First-principles data

trigonal SrCeO$_{3}$ in P3m1, No. 156, (0001)-plane biaxial strain: +2.4%, cell clamped out of plane / B3LYP / calculated smallest direct gap: 3.562 eV